Simulation summary

As2 Ba1 O8 Si1 (space group C2/m, monoclinic); hybrid DFT (HSE06); ΔHf -2.08 eV/atom
Ca2NiPtO6 (space group P-3m1); DFT-PBEsol; ΔHf -1.61 eV/atom
C1 S1 Sc2 (space group P-4m2, tetragonal); RPA@r2SCAN; ΔHf -1.09 eV/atom
HgPb4S3Se2 (space group I4/mmm); AM05 (remark: doubtful: it includes the strain energy of another functional's geometry); ΔHf -0.38 eV/atom